Simulation summary

When the 99Ru Mössbauer parameters of Sc4NiRu2Sn [No. 166] is calculated with DFT (r2SCAN), the chemical isomer shift of Ru relative to ruthenium metal is -0.03 mm/s, the e²qQ for Ru is -0.05 mm/s, the V_zz(Ru) is -0.65 ×10²¹ V/m² and the electric field gradient asymmetry η at the ruthenium nucleus is 0.00.